First-principles data

formula & space group & system & functional & result \\
\hline
Ta₄RhAl & I422 & - & r2SCAN meta-GGA & elastic constant C33 288.2 GPa; elastic constant C44 28.99 GPa; Poisson's ratio (Hill average) 0.406; longitudinal speed of sound in a polycrystal 4.377 km/s; transverse speed of sound in a polycrystal 1.745 km/s; elastic Debye temperature 228.9 K \\
ZrAlNi₆ & P4/mmm & - & GGA-PBEsol & elastic constant C33 273.2 GPa; elastic constant C44 122.2 GPa; Poisson's ratio (Hill average) 0.311; longitudinal speed of sound in a polycrystal 6.118 km/s; transverse speed of sound in a polycrystal 3.207 km/s; elastic Debye temperature 469.5 K \\
CsMg₄SbBi₂ & P4/mmm & - & HSE06 hybrid DFT & elastic constant C33 28.68 GPa; elastic constant C44 9.64 GPa; Poisson's ratio (Hill average) 0.228; longitudinal speed of sound in a polycrystal 2.882 km/s; transverse speed of sound in a polycrystal 1.711 km/s; elastic Debye temperature 175.5 K \\
Hf₄Mo & R3̄m & - & SG4 & elastic constant C33 247.3 GPa; elastic constant C44 39.97 GPa; Poisson's ratio (Hill average) 0.325; longitudinal speed of sound in a polycrystal 3.831 km/s; transverse speed of sound in a polycrystal 1.950 km/s; elastic Debye temperature 239.5 K \\
Cd₂ZnSe₂Te & I4̄m2 & - & GGA-PBEsol & elastic constant C33 65.35 GPa; elastic constant C44 23.52 GPa; Poisson's ratio (Hill average) 0.348; longitudinal speed of sound in a polycrystal 3.625 km/s; transverse speed of sound in a polycrystal 1.750 km/s; elastic Debye temperature 192.9 K \\
Sc₄PdAu₂Ga & R3̄m & - & GGA-PBEsol & elastic constant C33 188.6 GPa; elastic constant C44 35.68 GPa; Poisson's ratio (Hill average) 0.342; longitudinal speed of sound in a polycrystal 4.385 km/s; transverse speed of sound in a polycrystal 2.149 km/s; elastic Debye temperature 272.0 K \\
BI₃ & P6₃/m & under an applied pressure of 8 GPa & HSE06+D3 & elastic constant C33 67.22 GPa; elastic constant C44 16.17 GPa; Poisson's ratio (Hill average) 0.273 \\
PdHgF6 & R-3 & - & GGA-PBEsol & elastic constant C33 55.59 GPa; elastic constant C44 22.21 GPa; Poisson's ratio (Hill average) 0.327; longitudinal speed of sound in a polycrystal 2.707 km/s; transverse speed of sound in a polycrystal 1.373 km/s; elastic Debye temperature 190.5 K \\
SnHg2STe2 & P3m1 & - & SG4 & elastic constant C33 43.63 GPa; elastic constant C44 13.80 GPa; Poisson's ratio (Hill average) 0.344; longitudinal speed of sound in a polycrystal 2.636 km/s; transverse speed of sound in a polycrystal 1.286 km/s; elastic Debye temperature 136.6 K \\
TaWMo₂S₈ & P3m1 & - & r²SCAN+D3(BJ) & elastic constant C33 55.83 GPa; elastic constant C44 14.34 GPa; Poisson's ratio (Hill average) 0.234 \\
La3Se4 & R-3m & - & r²SCAN+rVV10 & elastic constant C33 37.47 GPa; elastic constant C44 7.10 GPa; Poisson's ratio (Hill average) 0.321 \\
Ti₃C₂ & P3̄m1 & - & GGA-PBEsol & elastic constant C33 254.9 GPa; elastic constant C44 44.37 GPa; Poisson's ratio (Hill average) 0.296; longitudinal speed of sound in a polycrystal 7.585 km/s; transverse speed of sound in a polycrystal 4.084 km/s; elastic Debye temperature 596.8 K \\